[DFT-PBEsol] YAlN2 (#166): density = 5.288 g/cm3, average distance from each atom to its closest neighbor = 2.202 Å, length of lattice vector a = 3.197 Å, unit-cell parameter c = 15.32 Å, mean Y-site bond distance (CN = 6) = 2.341 Å
[DFT-PBE] AgDyS2 (#166): density = 6.482 g/cm3, average distance from each atom to its closest neighbor = 2.771 Å, length of lattice vector a = 4.032 Å, unit-cell parameter c = 18.26 Å, mean Ag-site bond distance (CN = 6) = 2.801 Å
[DFT-PBE] IrFe2Ni (#156): density = 12.04 g/cm3, average distance from each atom to its closest neighbor = 2.561 Å, length of lattice vector a = 2.628 Å, unit-cell parameter c = 16.72 Å, mean Fe-site bond distance (CN = 12) = 2.611 Å
[DFT-r2SCAN] WMoN2 (#44): density = 12.55 g/cm3, average distance from each atom to its closest neighbor = 2.168 Å
[DFT-PBE] Na (#194): density = 1.029 g/cm3, average distance from each atom to its closest neighbor = 3.743 Å, length of lattice vector a = 3.743 Å, unit-cell parameter c = 6.118 Å, mean Na-site bond distance (CN = 12) = 3.744 Å; vs lab value: density = 1.009 g/cm³ (hcp, 5 K, X-ray), a = 3.767, c = 6.154 Å (α)
[DFT-PBEsol] Ga2Al3SbAs4 (#119): density = 4.429 g/cm3, average distance from each atom to its closest neighbor = 2.486 Å, length of lattice vector a = 4.086 Å, unit-cell parameter c = 28.83 Å, mean Sb-site bond distance (CN = 4) = 2.616 Å
[PBE+D3(BJ)] SnVS4 (#187): density = 4.362 g/cm3, average distance from each atom to its closest neighbor = 2.484 Å, length of lattice vector a = 3.390 Å, unit-cell parameter c = 11.39 Å, mean Sn-site bond distance (CN = 6) = 2.558 Å
[DFT-PBEsol] Pb2ZrTiO6 (#99): density = 8.056 g/cm3, average distance from each atom to its closest neighbor = 2.061 Å, length of lattice vector a = 3.989 Å, unit-cell parameter c = 8.415 Å, average distance from the Pb site to the atoms in its nearest-neighbour shell = 2.782 Å
[DFT-r2SCAN] Rh3Pb2Te2 (#166): density = 10.52 g/cm3, average distance from each atom to its closest neighbor = 2.698 Å, length of lattice vector a = 5.839 Å, unit-cell parameter c = 15.69 Å, mean Te-site bond distance (CN = 3) = 2.571 Å
[DFT-PBEsol] CdSiO3 (#155): density = 6.117 g/cm3, average distance from each atom to its closest neighbor = 1.895 Å, length of lattice vector a = 5.239 Å, unit-cell parameter c = 12.91 Å, mean Cd-site bond distance (CN = 3) = 2.123 Å; vs lab value: CdSiO3 (orthorhombic): density = 4.93 g/cm³ (298 K)
[DFT-PBE] TiZrC2 (#123): density = 5.775 g/cm3, average distance from each atom to its closest neighbor = 2.265 Å, length of lattice vector a = 3.218 Å, unit-cell parameter c = 4.530 Å, mean Zr-site bond distance (CN = 6) = 2.272 Å
[DFT-PBEsol] In2GaAlSe6 (#146): density = 5.774 g/cm3, average distance from each atom to its closest neighbor = 2.557 Å, length of lattice vector a = 6.678 Å, unit-cell parameter c = 17.88 Å, mean Se-site bond distance (CN = 4) = 2.673 Å
[DFT-PBEsol] La2ZnHfO6 (#225): density = 7.926 g/cm3, average distance from each atom to its closest neighbor = 2.169 Å, length of lattice vector a = 8.029 Å, mean Hf-site bond distance (CN = 6) = 2.015 Å
[DFT-PBE] rock-salt ScSb (Fm-3m): density = 5.451 g/cm3, average distance from each atom to its closest neighbor = 2.939 Å, length of lattice vector a = 5.878 Å, mean Sb-site bond distance (CN = 6) = 2.939 Å; vs lab value: a = 5.86 Å (rock-salt)
[DFT-r2SCAN] MgSiAs2O8 (Amm2): density = 4.089 g/cm3, average distance from each atom to its closest neighbor = 1.715 Å, length of lattice vector a = 5.798 Å, lattice parameter b = 6.396 Å, unit-cell parameter c = 7.232 Å, mean As-site bond distance (CN = 4) = 1.697 Å
[DFT-PBEsol] Ti2IrCu (#123): density = 10.25 g/cm3, average distance from each atom to its closest neighbor = 2.637 Å, length of lattice vector a = 2.987 Å, unit-cell parameter c = 6.385 Å, mean Ir-site bond distance (CN = 8) = 2.670 Å